Simulation summary

orthorhombic Rh4 Si4 Zr3 (space group Immm) | r²SCAN | density: 7.71 g/cm³ | energy above competing phases: 14 meV/atom | cohesive energy: 6.32 eV/atom | states at Fermi level: 0.51 per eV per atom
TaIrSn (space group F-43m) | r²SCAN | density: 13.75 g/cm³ | energy above competing phases: -182 meV/atom | cohesive energy: 6.73 eV/atom
monoclinic Ga1 Gd1 In6 Se20 (space group P2) | r²SCAN+rVV10 | density: 5.21 g/cm³ | energy above competing phases: 84 meV/atom | cohesive energy: 3.30 eV/atom
MgAgAs-type DyPdSb | r²SCAN | density: 9.20 g/cm³ | energy above competing phases: -154 meV/atom
triclinic La4 O13 Si4 (space group P$\bar{1}$) | r²SCAN | density: 4.97 g/cm³ | energy above competing phases: 37 meV/atom | cohesive energy: 6.79 eV/atom
tetragonal K1 La1 O7 Ta2 (space group P4$_{1}$22) | GGA-PBEsol | density: 7.19 g/cm³ | energy above competing phases: 50 meV/atom
monoclinic Co2 F6 Sr1 (space group Cm) | r²SCAN | density: 4.25 g/cm³ | energy above competing phases: 71 meV/atom | cohesive energy: 4.67 eV/atom
orthorhombic Cd5 Hg1 Li12 S12 (space group Cmm2) | r²SCAN+rVV10 | density: 3.54 g/cm³ | energy above competing phases: 40 meV/atom | cohesive energy: 3.27 eV/atom
CaYScO4 (space group Pnma) | r²SCAN | density: 4.50 g/cm³ | energy above competing phases: 27 meV/atom | cohesive energy: 6.75 eV/atom
tetragonal Ba4 Ir1 (space group I4$_{1}$/amd) | r²SCAN+rVV10 | density: 5.26 g/cm³ | energy above competing phases: 25 meV/atom | cohesive energy: 3.43 eV/atom | states at Fermi level: 0.88 per eV per atom
tetragonal Cd13 Li2 Pb1 Se16 (space group I$\bar{4}$2m) | r²SCAN | density: 5.36 g/cm³ | energy above competing phases: 39 meV/atom | cohesive energy: 2.64 eV/atom
NiGa3 (space group P-3m1) | r²SCAN | density: 6.97 g/cm³ | energy above competing phases: 64 meV/atom | cohesive energy: 3.51 eV/atom | states at Fermi level: 0.37 per eV per atom